## triclinic C18H24CdN10O6 in P-1, triclinic
r²SCAN results
r2SCAN Eg w/o SOC: 3.71 eV

## K2Cd(CO3)2 in R-3m
r²SCAN results
r2SCAN Eg w/o SOC: 3.32 eV

## orthorhombic Li5ReN4 in Pmmn, orthorhombic
r²SCAN results
r2SCAN Eg w/o SOC: 3.32 eV

## CaCd2As2 in P-3m1
r²SCAN results
r2SCAN Eg w/o SOC: 0.77 eV

## La2O2(CN2) in P63/mmc
r²SCAN results
r2SCAN Eg w/o SOC: 4.05 eV

## Cu3NbTe3Se in R3m
r²SCAN results
r2SCAN Eg w/o SOC: 1.04 eV

## rhombohedral RbTl2InBr6 in R-3, rhombohedral
r²SCAN results
r2SCAN Eg w/o SOC: 3.19 eV

## Rb3K3ZnF8 in R-3m
r²SCAN results
r2SCAN Eg w/o SOC: 5.02 eV

## monoclinic CaAgBiSe3 in P2_1/m, monoclinic
r²SCAN results
r2SCAN Eg w/o SOC: 1.34 eV

## RbLiPbS2 in C2/m
r²SCAN results
r2SCAN Eg w/o SOC: 2.17 eV

## Ba6N3I2Cl in P-3m1
r²SCAN results
r2SCAN Eg w/o SOC: 1.26 eV

## orthorhombic NaSr3Br7 in Cmcm, orthorhombic
r²SCAN results
r2SCAN Eg w/o SOC: 4.47 eV